First-principles data

| Compound | Symmetry | Case | Method | Remark | Result |
|---|---|---|---|---|---|
| HZO | Pc | N_i, net spin moment: 0 μB for charge +3, 1 μB for charge +2, metastable defect configuration for charge +2 | HSE06 + one-dimensional multiphonon theory | the carrier changes its orbital on the way; one vibration describes it poorly; from an extrapolated curve; near or past the s-wave limit, so it only shows fast capture; such values missed their lab check badly, and real capture can be far faster | electron capture cross-section σ_n at room temperature via direct multiphonon emission, defect charge q = +3 before capture 8.2e-13 cm²; electron capture cross-section σ_n at 150 K via direct multiphonon emission, defect charge q = +3 before capture 1.1e-12 cm²; electron capture cross-section σ_n at 450 K via direct multiphonon emission, defect charge q = +3 before capture 7e-13 cm²; electron capture coefficient C_n at room temperature by direct multiphonon capture, initial charge state +3 7.1e-06 cm³/s; thermal activation energy of σ_n near 300 K, electron capture at q = +3 -0.01 eV |
| a-In–Ga–Zn–O with cation ratio In:Ga:Zn = 2:3:1 | - | O atom (bonded to 2 In and 1 Ga; 2.90 Å from the defect) at an O vacancy holding one H (charge -1; as H on metal; the missing O was bonded to 1 In and 2 Ga; nearest metals In at 1.8 Å, Ga at 1.8 Å, Ga at 2.4 Å, Zn at 2.8 Å and In at 2.9 Å) | r2SCAN | not checked against measurements; a learned potential made the glass; metals trap two of the electrons, and in HSE06 such forms are almost never as stable as charge +1; without the cell's charged background, about 0.2 eV higher per unit of positive charge; with the core hole its sign may differ | initial-state ΔBE(O 1s) vs. the O mean in the defect-free film -0.13 eV; initial-state chemical shift of the O 1s XPS binding energy from the same atom's defect-free value -0.14 eV |
| a-GeS2 | - | one CH4 molecule, site of lowest insertion energy in one supercell, nearest atom of the unperturbed glass 3.28 Å from its center, tightest contact H–S 2.98 Å, thermal motion neglected | r2SCAN+rVV10 | a learned potential made the glass | rigid-host harmonic frequency ω of guest mode 7 (in descending order of frequency) 1310 cm^-1; rigid-host harmonic frequency ω of guest mode 8 (in descending order of frequency) 1310 cm^-1; rigid-host harmonic frequency ω of guest mode 9 (in descending order of frequency) 1300 cm^-1; rigid-host harmonic frequency ω of guest mode 10 (in descending order of frequency) 220 cm^-1; rigid-host harmonic frequency ω of guest mode 11 (in descending order of frequency) 210 cm^-1; rigid-host harmonic frequency ω of guest mode 12 (in descending order of frequency) 190 cm^-1 |
| W(001)/orthorhombic Hf0.5Zr0.5O2/W(001) stack | - | interstitial H (1.4 Å outside the electrode's outer plane that the polarization points towards; nearest its centre are H at 0.0 Å, W at 1.8 Å and Hf at 2.0 Å) in a stack | PBEsol on r2SCAN geometries | atoms' shifts narrowly missed their lab check; one small model of the interface | initial-state O 1s XPS shift produced by the defect at a single atomic site 3.6 Å from its center 0.03 eV; initial-state W 4f XPS shift produced by the defect at a single atomic site 3.7 Å from its center -0.01 eV; initial-state Hf 4f XPS shift produced by the defect at a single atomic site 3.9 Å from its center 0.01 eV |
| monoclinic hafnia | - | Y_Hf–H_i complex, spin magnetic moments of 1 and 0 μB in charge states +1 and 0, respectively | HISS | such values missed their lab check | vertical emission energy for recombination of a conduction band electron with the defect in charge state +1 4.28 eV |
| initially clean Al(111) with 7.3 H atoms added per nm² | - | recoil ejection of AlH from the surface, kick along the outward normal to the group AlH as a whole, which has 2 Al-Al and 3 Al-H bonds to the surface and whose Al lies 1.58 Å below the highest atom, 0.83 nm² cell at 0 K, one trajectory after a recoil of 3.967 eV, the departing fragment being the kicked atoms with any ligands that hung on them, less any that have broken away | r2SCAN molecular dynamics | the fragment may still share charge with the slab where its flight was stopped | backward pull on the departing fragment at 10.15 fs 2.11 eV/Å; backward pull on the departing fragment at 21.87 fs 2.91 eV/Å; backward pull on the departing fragment at 37.5 fs -0.37 eV/Å; backward pull on the departing fragment at 55.28 fs -0.13 eV/Å; backward pull on the departing fragment at 72.87 fs 1.11 eV/Å |
| pristine In0.5Ga0.5As(110) | - | O atom (bonded to H and C; donating an H bond to O) of intact adsorbed hexafluoroacetylacetone (enol), θ = 0.69 nm⁻² | PBEsol ΔSCF on r2SCAN+rVV10 geometries | not checked against measurements; the alloy is an ordered stand-in | oxygen 1s core-level binding-energy shift relative to O bonded to H and C in gaseous Hhfac -3.16 eV |
| 4H-silicon carbide | P63mc | Be_Si–Cl_C complex, on the hexagonal site of C and the quasi-cubic site of Si, magnetic moment 0 μB at charge +1 and 1 μB at charge 0, metastable configuration at charge +1 | DD-r2SCAN | such values missed their lab check | reorganisation energy λ for q = +1, starting at the q = 0 equilibrium geometry 0.78 eV; dimensionless Huang–Rhys coupling constant S for the defect relaxing in charge state +1 from its charge 0 geometry 14; ħω_eff, charge state q = +1, along the +1/0 configuration coordinate 52 meV; reorganisation energy λ for q = 0, starting at the q = +1 equilibrium geometry 0.56 eV; dimensionless Huang–Rhys coupling constant S for the defect relaxing in charge state 0 from its charge +1 geometry 10; ħω_eff, charge state q = 0, along the +1/0 configuration coordinate 49 meV |
| amorphous Ga2O3 | - | O atom (bonded to 3 Ga; 3.80 Å from the defect) at interstitial H (charge -1; as H on metal; nearest metals Ga at 1.7 Å, Ga at 1.8 Å, Ga at 2.6 Å, Ga at 2.9 Å and Ga at 3.2 Å) | LAK on r2SCAN geometries | such values missed their lab check; a learned potential made the glass; usually not the lowest form at this charge; the sign means little, as η is near 1 | ¹⁷O quadrupolar coupling constant C_Q -4.75 MHz |
| one additional H atom incorporated in an amorphous Ta50C25N25 matrix | - | one cell, most stable site, distances to neighboring Ta atoms 1.90, 2.05 and 2.15 Å, without ZPE correction | r2SCAN | not checked against measurements; a cell of the glass isn't fully settled; a learned potential made the glass | energy of solution per solute atom at the most favorable site with respect to gas-phase H2 -0.58 eV |
| a single Rh adatom on monolayer MoTe2 | - | - | r2SCAN+rVV10 | this method missed its lab check on barriers | activation energy for adatom hopping along the easiest direction 0.930 eV |
| titanium monocarbide | Fm-3m | Rh diffusing by the vacancy mechanism, occupying the C lattice site, associated with a missing C atom | r2SCAN | - | Bader charge on Rh at the saddle point -0.58 e; magnetic moment of Rh at the transition state 0 Bohr magnetons; relaxation volume at the saddle point 19.5 Å3; shortest Rh-C interatomic distance at the saddle point 2.04 Å; shortest Rh-Ti interatomic distance at the saddle point 2.20 Å |
| copper | Fm-3m | substitutional Ta-S pair (both on Cu sites), cell with 108 lattice sites, actual separation 2.46 Å, nominal site separation 2.53 Å, 4 mutual host neighbours | PBEsol on rescaled r2SCAN geometries | the same calculation in r2SCAN missed its lab check on indium's pairs in Cu and Ag; the interaction reaches far, so further shells and periodic images may matter | binding energy E_b (positive values indicate an attractive interaction) 0.285 eV |
| amorphous InZnO_x (In/Zn = 5/1) | - | Zn atom (bonded to 5 O at 1.99 to 2.39 Å), pristine, quenched model 4 | HSE06 on r2SCAN geometries | such values missed their lab check; a learned potential made the glass; the sign means little, as η is near 1 | ⁶⁷Zn quadrupole coupling constant (C_Q) 17.1 MHz |
| sphalerite-type ZnS(110) with a 2:1 mix of molecular and dissociated (SH + H) H2S, totaling one molecule per surface Zn | - | band of the scissor of SH2 bonded to Zn (the higher in wavenumber of 2 such; one mode per cell) at the reacting site after the step S-H* + SiMe3(NMe2) → S-SiMe3* + HNMe2, in-plane cell area of 1.2 nm² | PBEsol | not checked against measurements; the product may have lower forms | IR intensity per cell from the dynamic dipole normal to the surface 0.4 km/mol |
| amorphous GaZnO_x (Ga/Zn = 1/5) | - | O atom (bonded to 4 Zn; 2.66 Å from the defect) at interstitial H (charge -1; as H on metal; nearest metals Zn at 1.6 Å, Zn at 1.7 Å, Zn at 2.4 Å, Zn at 2.4 Å and Zn at 3.0 Å) | r2SCAN | not checked against measurements; a learned potential made the glass; usually not the lowest form at this charge; without the cell's charged background, about 0.2 eV higher per unit of positive charge; with the core hole its sign may differ | initial-state ΔBE(O 1s) vs. the O mean in the defect-free film 0.04 eV; initial-state chemical shift of the O 1s XPS binding energy from the same atom's defect-free value 0.23 eV |
| SiH2I2* → SiH2I* + I* on Si-terminated PtSi(011) (b < a < c) with 15.8 Si nm⁻² preadsorbed | - | in-plane cell area 1.58 nm² | RPBE//rev-vdW-DF2 | the search may have missed a lower arrangement of the layer | transition-state level on the energy profile, with the gas-phase reactant as zero 0.61 eV |
| Mg3CdTe4 | P-43m | W on Mg's site, an ordered alloy | HSE06 | - | highest stable charge q 2 e; lowest stable charge state -1 e |
| hexagonal lanthana | P-3m1 | Hf_La–v_La complex, charge -1, spin 1/2, about C1 symmetry, nucleus: O with 1 O at 2.20 Å and 5 La at 2.50 to 2.86 Å, with the most spin | HSE06 | this charge is never the stable one; not fully relaxed | smallest-magnitude principal value of the ¹⁷O hyperfine tensor -5.88 MHz; ¹⁷O principal hyperfine coupling constant (middle by magnitude) -7.11 MHz; ¹⁷O principal hyperfine coupling constant (largest in magnitude) -253 MHz; core contribution to the ¹⁷O Fermi contact term 72.2 MHz |
| zircon-type ZrSiO4 | - | Y_Zr–Y_Zr complex, most stable configuration of each charge state | HSE06 | the spin is unsure; the supercell may bias an open shell's anisotropy; not checked against measurements | rate of change of formation energy with (001) in-plane biaxial tensile strain at charge 0 -343 meV/%; minimum ∂E_form/∂ε over orientations, uniaxial tension along [100] with lateral relaxation, charge state 0 -212 meV/%; maximum ∂E_form/∂ε over orientations, uniaxial tension along [100] with lateral relaxation, charge state 0 -116 meV/% |
| diamond cubic silicon | Fd-3m | Al_Si–O_i complex, spin magnetic moments of 1 and 0 μB in charge states 0 and -1, respectively | DD-r2SCAN | one charge is never the lowest (negative U); from an extrapolated curve; such barriers missed their lab check, and real ones can be far lower | classical electron trapping barrier from configuration-coordinate potential energy curves, defect charge 0 before capture 0.42 eV; Marcus barrier for conduction-band electron capture by the 0 charge state 0.75 eV; classical activation energy for hole capture at charge -1, from the CC diagram 0.00 eV; Marcus barrier for valence-band hole capture by the -1 charge state 0.00 eV |
| vacancy on the Si site with added H near the Si4O5N2/Si(001) interface | - | 1.0 Å from interface 1 on the Si side | r2SCAN | one site in one model; the passivant doesn't stay bonded at the defect; the defect moves or rebonds away from this site; not checked against measurements | E(products) − E(reactants) for passivation by atom exchange with molecular H2, with ε_F at silicon midgap -0.97 eV |
| a-In–Ga–Zn–O with cation ratio In:Ga:Zn = 3:2:1 | - | O atom (bonded to 1 In and 2 Ga; 2.77 Å from the defect) at an O vacancy (charge 0; the missing O was bonded to 3 In and 1 Ga; nearest metals Ga at 1.6 Å, In at 2.0 Å, In at 2.6 Å, In at 2.6 Å and In at 3.6 Å) | LAK on r2SCAN geometries | such values missed their lab check; a learned potential made the glass | ¹⁷O quadrupolar coupling constant C_Q 5.13 MHz |
| SiH3CH3* → CH3* + SiH3* on I-precovered, Si-terminated TaSi2(10-12) (6.5 I/nm²) | - | in-plane cell area 1.53 nm² | RPBE//rev-vdW-DF2 | the surface itself rearranges; an adsorbed state may be short-lived; the barrier may be far too high, as the path may not begin at the reactant's lowest pose; the search may have missed a lower arrangement of the layer; only an estimate, as no saddle converged; the reactant is unbound in this method, so this means little | intrinsic activation energy of the surface step, from the adsorbed reactant 2.95 eV |